At the r2SCAN meta-GGA level, Zn4SrBaO6 (C2/m) shows an average distance from Sr to its 8 nearest neighbors of 2.740 Å and an average distance from Ba to its 8 nearest neighbors of 2.766 Å.